Simulation summary

LDA gives the point defect Vac(Sb)× in trigonal SbBN₂ (space group P3̄m1) (32-atom cell, μ_i = μ_i(pure element)) (remark: doubtful: it includes the strain energy of another functional's geometry) a defect formation energy of 1.26 eV.
MACE-MPA-0+D3(BJ) (machine-learned potential) predicts that the point defect Oᵢ× in monoclinic sodium hydroxide (space group P2₁/m) (24-atom cell, μ_i = μ_i(pure element)) has a defect formation energy of 1.15 eV.
PBE predicts that a neutral P-on-Sb antisite in InGaPSb (space group R3m) (28-atom cell, from the pure elements) has a defect formation energy of -0.61 eV.
r²SCAN predicts that the point defect Vac(O)× (site 2 of 6) in monoclinic Ga₃InO₆ (space group Cm) (30-atom cell, μ_i = μ_i(pure element)) (remark: doubtful: it includes the strain energy of another functional's geometry) has a defect formation energy of 4.71 eV.
MACE-MPA-0 (machine-learned potential) gives the point defect Liᵢ× in 1T-titanium diselenide (space group P3̄m1) (Se-rich case, periodic cell with 27 atoms) (remark: doubtful: it includes the strain energy of another functional's geometry) a defect formation energy of -1.45 eV.
SevenNet-l3i5 (machine-learned potential) predicts that a neutral S-on-Pt antisite (next to 2 S and 4 Se) in TiPt3SSe7 (space group Pm) (24-atom cell, from the pure elements) (remark: doubtful: it includes the strain energy of another functional's geometry) has a defect formation energy of 2.18 eV.
PBE gives the point defect Rh(B)× in hexagonal Rh₃LaB₂ (space group P6/mmm) (36-atom cell, μ_i = μ_i(pure element)) a defect formation energy of 1.73 eV.
PBE predicts that the point defect Vac(Hf)× in rhombohedral Hf₂CO (space group R3̄m) (28-atom cell, μ_i = μ_i(pure element)) (remark: doubtful: it includes the strain energy of another functional's geometry) has a defect formation energy of 1.89 eV.
PBE+D3(BJ) predicts that a neutral As-on-Al antisite (site 1 of 8) in Al8P3As5 (space group Cm) (32-atom cell, from the pure elements) (remark: doubtful: it includes the strain energy of another functional's geometry) has a defect formation energy of 2.22 eV.
PBE+D3(BJ) predicts that the point defect Va(S)× (site 3 of 4) in orthorhombic NbW₂VS₈ (space group Pmm2) (24-atom cell, μ_i = μ_i(pure element)) has a defect formation energy of 3.65 eV.
PBEsol gives the point defect Y(La)× in orthorhombic Al₂YLaO₆ (space group Imm2) (60-atom cell, μ_i = μ_i(pure element)) (remark: doubtful: it includes the strain energy of another functional's geometry) a defect formation energy of 0.14 eV.
PET-OMat-S (machine-learned potential) gives the point defect Vac(Mo)× in trigonal MoTaN₂ (space group P3̄m1) (36-atom cell, μ_i = μ_i(pure element)) a defect formation energy of 1.26 eV.